Calculated properties

GGA-PBEsol gives Ga₂GeSiO₇ [Cm, No. 8] a volume of 10.9 Å³/atom.